DFT results

1. amorphous GaZnO_x (Ga/Zn = 1/1), O atom (bonded to 1 Ga and 3 Zn; 2.62 Å from the defect) at interstitial H (charge +1; as a hydroxyl; nearest metals Ga at 2.2 Å, Zn at 2.4 Å, Zn at 2.5 Å, Zn at 2.6 Å and Ga at 2.7 Å): r2SCAN (remark: not checked against measurements; a learned potential made the glass; without the cell's charged background, about 0.2 eV higher per unit of positive charge; with the core hole its sign may differ) initial-state O 1s binding-energy shift (relative to its element's mean in the defect-free film) -0.05 eV, initial-state O 1s binding-energy shift (relative to the same atom without the defect) 0.22 eV
2. transition state of the gas-phase reaction Al(CH3CH(CH3)O)(CH3)2 + cyclo[OSiH2OSiH2OSiH2] → Al(OSiH2OSiH2OSiH2CH3)(CH3CH(CH3)O)(CH3), singlet path; second reactant: a molecular model of a siloxane ring of three Si; surface modeled: silica: ωB97X-D3(BJ) magnitude of the imaginary frequency 173 cm-1, Al-Si distance (additional bond between the two reactants) 2.83 Å, Al-Si Mayer bond order (additional bond between the two reactants) 0.13, total Hirshfeld charge on the first reactant's atoms 0.08 e
3. single gas-phase pair of neutral Zn and Os atoms, lowest-energy electronic solution found, head-on encounter, energy as ECM: scalar-relativistic MP2 (remark: not checked against measurements; lacks spin-orbit coupling, which matters here) distance of closest approach (at 1 eV) 2.006 Å, distance of closest approach (at 3 eV) 1.853 Å, distance of closest approach (at 10 eV) 1.619 Å, distance of closest approach (at 30 eV) 1.374 Å, distance of closest approach (at 100 eV) 1.106 Å
4. 4H-silicon carbide [P63mc], pair made of a C antisite on the Si site and an O dopant on a C site (CSi–OC), minimum-energy configuration at every charge state: DD-r2SCAN (remark: not checked against measurements) transition level above valence band (+2/+1) 1.36 eV, pressure coefficient of the transition level's height above the valence band (+2/+1) 5 meV/GPa, pressure coefficient of the transition level's depth below the conduction band (+2/+1) -2 meV/GPa
5. gas-phase dissociation AlMe2(OAc)⁺ → AlMe2 + OAc⁺ (rearranged): ωB97M-V//ωB97X-D3(BJ) (remark: not checked against measurements) dissociation energy at 0 K 4.91 eV
6. amorphous indium gallium zinc oxide with an atomic ratio of In:Ga:Zn = 2:1:1, In atom (bonded to 6 O; 3.13 Å from the defect) at interstitial H (charge -1; as a hydroxyl; nearest metals In at 2.8 Å, In at 2.8 Å, In at 2.9 Å, In at 3.0 Å and In at 3.1 Å): r2SCAN (remark: not checked against measurements; a learned potential made the glass; it may ionize in a larger cell; metals trap two of the electrons, and in HSE06 such forms are almost never as stable as charge +1; includes a lasting rearrangement of the glass; without the cell's charged background, about 0.2 eV higher per unit of positive charge; with the core hole its sign may differ) initial-state In 1s binding-energy shift (relative to its element's mean in the defect-free film) -0.05 eV, initial-state In 1s binding-energy shift (relative to the same atom without the defect) 0.04 eV
7. alpha-quartz SiO2 [P3221], B on Si's site next to N on O's site, charge -1, spin 1/2, about C1 symmetry, nucleus: Si with 3 O at 1.63 Å and 1 N at 1.69 Å, 1.69 Å from the atom with the most spin: r2SCAN on HSE06 geometries net spin on the atom (in its Voronoi cell) 0.019 electrons
8. a 3-atom Au cluster on Cu(111), unreacted with the surface: RPBE (remark: the same calculation in r2SCAN+rVV10 missed its lab check) energy of the heaped or upright form less the flat-lying form 0.67 eV